Calculated properties

Compound; Symmetry; Case; Functional; Remark; Spring constant for stretching between lithium and each of the 3 closest carbon atoms adjacent to it or to its initial position [eV/Å²]; Longitudinal spring constant between lithium and its 4th nearest carbon atom among the neighbors of its relaxed and initial positions [eV/Å²]
C; Fd-3m; Li on C's site, charge +1, 2 unpaired electrons, Li relaxed off the site; hybrid DFT (HSE06); "from a small supercell, whose images affect the defect strongly; rough, as a distortion around the defect is nearly unstable"; 14.5; 1.3